Calculated properties

Task: estimate the PBEsol on HSE06 geometries result for the F(O)–F(O) complex in HfO2 in Pca21 (charge +1, spin 1/2, on the O site with 3 Hf at a mean 2.10 Å and the O site with 3 Hf at a mean 2.10 Å, about C1 symmetry, nucleus: Hf with 7 O at 2.04 to 2.27 Å, 5.8 Å from the atom with the most spin) (remark: this charge is never the stable one; the electron may be partly the host's own).
Answer: spin density integrated over the atom's Voronoi cell 0.004 electrons

Q: What does r2SCAN on HSE06 geometries give for the Ga(Si)–Cr(i) complex in Si (charge 0, spin 5/2, about C3v symmetry, nucleus: Si with 3 Si at 2.34 to 2.39 Å, 1 Ga at 2.47 Å and 1 Cr at 2.74 Å, 2.74 Å from the atom with the most spin, mean of 3 alike)?
A: The spin density integrated over the atom's Voronoi cell is 0.064 electrons.

Q: What does r2SCAN on HSE06 geometries give for the Ge(Zr)–Ge(Zr) complex in m-ZrO2 (charge +1, spin 1/2, about Ci symmetry, nucleus: Ge with 5 O at 1.82 to 1.96 Å, part of the defect, 1.85 Å from the atom with the most spin, mean of 2 alike)?
A: The spin density integrated over the atom's Voronoi cell is -0.009 electrons.

Task: estimate the r2SCAN on HSE06 geometries result for the Be(Si)–S(C) complex in 4H-SiC (4H polytype, charge +1, spin 1/2, on the hexagonal site of Si and the quasi-cubic site of C, about C1 symmetry, nucleus: Si with 4 C at 1.87 to 1.90 Å, 1.87 Å from the atom with the most spin).
Answer: spin density integrated over the atom's Voronoi cell 0.004 electrons